Calculated properties

formula; space group; system; method; remark; result
AgCo2Cu2; R-3m, no. 166; -1.2% equibiaxial strain in (0001); PET-OMat-S (machine-learned potential); -; "ΔE vs. the undeformed cell 3.548 meV/atom; average of the two in-plane principal stresses (tension taken as positive) -3.846 GPa"
O2Ti-B; -; uniaxially strained by +0.75% along [010]; DFT-PBEsol; -; "ΔE vs. the undeformed cell 0.462 meV/atom; uniaxial stress (tension positive) 1.835 GPa"
C5Hf2Ta3; C2/m, no. 12; uniaxially strained by -2% along [010]; PET-MAD-S 1.6 (machine-learned potential); -; "ΔE vs. the undeformed cell 8.953 meV/atom; uniaxial stress (tension positive) -12.58 GPa"
O9Pb3Ti2Zr; Pmm2, no. 25; +0.8% equibiaxial strain in (001); DFT-PBE; -; "ΔE vs. the undeformed cell 0.577 meV/atom; average of the two in-plane principal stresses (tension taken as positive) 0.726 GPa"
Ti3Ta5C4; P3m1; -1.5% uniaxial strain along [0001]; DFT-PBE; -; "ΔE vs. the undeformed cell 3.402 meV/atom; uniaxial stress (tension positive) -5.556 GPa"
Al3C3Ti; P63/mmc, no. 194; +1% equibiaxial strain in (0001); DFT-PBE; -; "ΔE vs. the undeformed cell 3.041 meV/atom; average of the two in-plane principal stresses (tension taken as positive) 4.307 GPa"
ordered Ga0.75Al0.25N; Pm, no. 6; -2.25% equibiaxial strain in (001); GFN1-xTB (tight binding); -; "ΔE vs. the undeformed cell 8.305 meV/atom; average of the two in-plane principal stresses (tension taken as positive) -4.737 GPa"
O13Ta6; C2/m, no. 12; +2.4% biaxial strain in (001), no Poisson relaxation; SevenNet-0 (machine-learned potential); -; "ΔE vs. the undeformed cell 16.47 meV/atom; average of the two in-plane principal stresses (tension taken as positive) 7.426 GPa"
FeLaO6SrTi; F-43m, no. 216; +1.5% [111] uniaxial strain, lateral dimensions fixed; CHGNet 0.3.0 (machine-learned potential); -; "ΔE vs. the undeformed cell -1.248 meV/atom; uniaxial stress (tension positive) 1.787 GPa"
BiSb3Se3Te3; -; sheet, +1% uniaxial strain in its plane, at right angles to a shortest lattice vector; MACE-MPA-0+D3(BJ) (machine-learned potential); -; "ΔE vs. the undeformed cell 0.399 meV/atom; uniaxial stress as force per unit width (positive for tension) 0.423 N/m"
Bi2LaLi3; P-3m1, no. 164; +2% biaxial strain in (0001), no Poisson relaxation; PBE+D3(BJ); -; "ΔE vs. the undeformed cell 5.959 meV/atom; average of the two in-plane principal stresses (tension taken as positive) 1.905 GPa"
La3Sc2N5; C2/m; +0.5% biaxial strain in the (001) plane; MACE-MPA-0+D3(BJ) (machine-learned potential); -; "ΔE vs. the undeformed cell 0.640 meV/atom; average of the two in-plane principal stresses (tension taken as positive) 1.329 GPa"
B2MgO6Ti; R-3, no. 148; +1.6% biaxial strain in (11-20), no Poisson relaxation; DFT-PBE; -; "ΔE vs. the undeformed cell 4.204 meV/atom; average of the two in-plane principal stresses (tension taken as positive) 4.834 GPa"
NOTa; C2/m, no. 12; uniaxially strained by -1.6% along [001]; MACE-MPA-0 (machine-learned potential); -; "ΔE vs. the undeformed cell 2.857 meV/atom; uniaxial stress (tension positive) -4.058 GPa"
Pb7SSe3Te3; Cm; +4.5% shear strain between [100] and [010]; DFT (LDA); doubtful: the cells may differ in a second way, such as a distortion that only some of them made, so their differences needn't come from the stated change; "ΔE vs. the undeformed cell 0.985 meV/atom; τ_shear 0.633 GPa"
FeLiN; P63mc, no. 186; uniaxially strained by -0.75% along [0001]; MACE-MPA-0 (machine-learned potential); doubtful: it relaxed to a cell whose proportions differ from the given one's by over 8%; "ΔE vs. the undeformed cell 0.189 meV/atom; uniaxial stress (tension positive) -0.767 GPa"
AlGaIn2Sb4; Pm, no. 6; +0.8% equibiaxial strain in (100); PET-OMAD-S (machine-learned potential); -; "ΔE vs. the undeformed cell 0.735 meV/atom; average of the two in-plane principal stresses (tension taken as positive) 0.469 GPa"
MgZnO2; R3m; +1% biaxial strain in the (0001) plane; PET-OMat-S+D3(BJ) (machine-learned potential); -; "ΔE vs. the undeformed cell 1.733 meV/atom; average of the two in-plane principal stresses (tension taken as positive) 2.349 GPa"
GaSe; -; two-dimensional crystal, biaxially strained in plane by -1%; DFT (r2SCAN); -; "ΔE vs. the undeformed cell 2.004 meV/atom; average in-plane stress (tensile positive) -0.984 N/m"
ordered Hf0.25Ti0.75O2; Cmmm, no. 65; -1% equibiaxial strain in (001); DFT (LDA); -; "ΔE vs. the undeformed cell 2.748 meV/atom; average of the two in-plane principal stresses (tension taken as positive) -4.246 GPa"
ordered Cs0.5Na0.5Cl; R-3m, no. 166; +3% equibiaxial strain in (0001); DFT (LDA); -; "ΔE vs. the undeformed cell 4.168 meV/atom; average of the two in-plane principal stresses (tension taken as positive) 0.745 GPa"
pseudobrookite Fe2O5Ti; -; +1.5% equibiaxial strain in (100); rigid-ion Morse (force field); -; "ΔE vs. the undeformed cell 3.814 meV/atom; average of the two in-plane principal stresses (tension taken as positive) 3.581 GPa"
I2Sr; Pnma, no. 62; +1.5% [100] uniaxial strain, lateral dimensions fixed; DFT-PBE; -; "ΔE vs. the undeformed cell 0.543 meV/atom; uniaxial stress (tension positive) 0.285 GPa"
CoPd; R-3m; -1.5% uniaxial strain along [0001], other dimensions held; MACE-MPA-0 (machine-learned potential); -; "ΔE vs. the undeformed cell 3.462 meV/atom; uniaxial stress (tension positive) -5.600 GPa"